Simulation summary

C, sheet, +2.25% uniaxial strain in its plane, at right angles to a shortest lattice vector, other dimensions held by DFT-PBEsol => average nearest-neighbour interatomic distance 1.430 Å, vertical distance between the top and bottom atoms 0.000 Å, shortest bond length from C to its first coordination sphere 1.430 Å, maximum first-shell bond length around carbon 1.447 Å